Simulation summary

According to r2SCAN, a (001)-oriented surface of Hf-Ga compound HfGa (Pbcm, #57) has a γ_surf of 1.91 J/m2.
At the r2SCAN+rVV10 level, Mg₂CdTeSe₂(11-20) surface (P6₃mc, #186) shows a γ_surf of 0.45 J/m2.
At the r2SCAN level, a (001)-oriented surface of vanadium oxide (V₂O₅) (Pmmn, #59) shows a γ_surf of 0.13 J/m2.
According to RPBE, a (10-11)-oriented surface of palladium sulfide (Pd₃S₈) (R-3, #148) has a γ_surf of 0.08 J/m2.